## trigonal HfS₂(0001) with a rhombohedral Ca₂Pt₃O₈(0001) overlayer
r2SCAN+rVV10 with HSE06 band edges results
valence offset (film less substrate): 0.58 eV
conduction offset (film less substrate): 1.69 eV

## monoclinic Nb₂O₅(100) with an orthorhombic YScO₃(110) overlayer
r2SCAN+rVV10 with HSE06 band edges results
valence offset (film less substrate): 0.76 eV
conduction offset (film less substrate): 2.96 eV